DFT results

Crystal & Symmetry & Case & Theory & Result \\
\hline
tetragonal CaLi & P4/mmm, no. 123 & - & SevenNet-0 (machine-learned potential) & volume 31.3 Å³ per atom \\
4H-Ge & P63/mmc & (0001) surface, 20.0 Å film, hydrogen-capped & RPBE & ionization potential 4.16 eV \\